Computed values

| Formula | Symmetry | Theory | Result |
|---|---|---|---|
| Cs$_{3}$TlMn$_{2}$Cl$_{8}$ | P$\bar{3}$m1 | DFT-HSE06 | maximum absolute site-projected moment within Mn spheres 4.28 μB |
| Y$_{2}$Co$_{3}$IrP$_{4}$ | P$\bar{4}$m2 | DFT-r2SCAN | number of electrons in occupied 3p states per P atom 3.6; centre of gravity of the occupied P 3p states with respect to the Fermi energy -5.05 eV |
| C$_{9}$H$_{9}$Br$_{2}$CuN$_{2}$ | C2/m | r2SCAN+rVV10 shifted to the HSE06 gap | index of refraction for b-polarized light (589 nm) 1.05; n (λ = 589 nm, E at 28° to c) 1.41; refractive index n at 35° from [100] (λ = 589 nm) 1.94 |
| MgHf$_{2}$ | I4/mmm | DFT-r2SCAN | Hf NQCC (absolute value) 195 MHz; highest ν$_{NQR}$(Hf) 41.9 MHz |